Computed values

- Sc2OsAu (P4/mmm): DFT (PBEsol) softest optical mode frequency at q = 0 (negative if unstable) 85.93 1/cm
- CaNiGa6 (P4/mmm): WC electronic density of states near the Fermi level (within about 0.2 eV) 0.281 states/eV per atom
- Al5Ga2P6As (R3m): DFT (r2SCAN) me* 0.34 m0
- Mn2Ru3Zn (P-3m1): BEEF-vdW magnetic moment per atom 0.81 μB per atom
- Ni3Ga (I4/mmm): DFT (PBEsol) V/N 11.0 Å3/atom
- chalcopyrite LiGaTe2 (I-42d): DFT (PBEsol) (remark: doubtful) me* 0.50 m0
- Ge3S4Se2, isolated sheet, with the lattice vectors of Sn3S4Se2: DFT (PBEsol) (remark: doubtful) me* 0.35 m0
- Cd4GeSiO8 (P2/m), biaxial ε∥ = +2.4%, (010) plane: DFT (LDA) hole eff. mass (directional harmonic avg.) 1.623 m0
- C6H11NO2 (P-1), +1.5% uniaxial strain along [010], other dimensions held: r²SCAN+D3(BJ) total energy per atom referenced to zero strain 0.154 meV atom⁻¹
- SnGeSSe3 (P3m1), +2.4% biaxial strain in the (0001) plane: r²SCAN+D3(BJ) total energy per atom referenced to zero strain 11.79 meV atom⁻¹, average in-plane stress (σxx + σyy)/2 (tensile > 0) 3.199 GPa
- RbIn2TiCl6 (R3), -1.5% biaxial strain in the (0001) plane: DFT (PBEsol) V/N 30.3 Å3/atom
- ScAg2BiS4 (P2/m): DFT (PBEsol) softest optical mode frequency at q = 0 (negative if unstable) 20.86 1/cm, strong-absorption onset (α = 10 μm⁻¹) 1.657 eV, R at 589 nm 49.01 %, real part of the complex refractive index at 589 nm 4.862, imaginary refractive index (589 nm) 1.945, real part of the complex refractive index at 193 nm 1.480